Computed values

We ran r2SCAN+D3(BJ) on a neutral S vacancy in Cd4SSeTe2 (Pmm2) (32-atom cell) and found that its calculated widest gap near the Fermi level is 1.465 eV and its calculated gap between filled and empty levels is 1.465 eV.

When a neutral vacant gallium site (Va_{Ga}) (next to 4 P) in Ga2NP (#115) (32-site supercell) is calculated with HLE16, the calculated widest gap near the Fermi level is 0.483 eV and the calculated gap between filled and empty levels is 0.000 eV.

We ran DD-RSH-CAM on a neutral vacant tin site (Va_{Sn}) in PtSnO4 (#10) (24-site supercell) and found that its calculated widest gap near the Fermi level is 1.568 eV, its calculated gap between filled and empty levels is 1.568 eV and its largest spin moment on one atom is 0.806 μB.

We ran SCAN+rVV10 on PtFr2H4 (#139) and found that its calculated widest gap near the Fermi level is 2.272 eV and its calculated gap between filled and empty levels is 2.272 eV.

We ran r2SCAN+D3(BJ) on In7GaTe2Se6 (P3m1) and found that its calculated widest gap near the Fermi level is 0.749 eV and its calculated gap between filled and empty levels is 0.749 eV.

When Si substituting for Ga in GaAl2BAs4 (Pmm2) (1 in 4) is calculated with OFR2, the calculated widest gap near the Fermi level is 0.651 eV and the calculated gap between filled and empty levels is 0.000 eV.

When a neutral vacant silver site (Va_{Ag}) in AgYSeTe (#35) (32-site supercell) is calculated with DFT-HSE06, the calculated widest gap near the Fermi level is 1.313 eV and the calculated gap between filled and empty levels is 0.000 eV.

We ran DFT-HSE06 on ordered In0.875Ga0.125P0.5As0.5 (#160) and found that its calculated widest gap near the Fermi level is 0.624 eV and its calculated gap between filled and empty levels is 0.624 eV.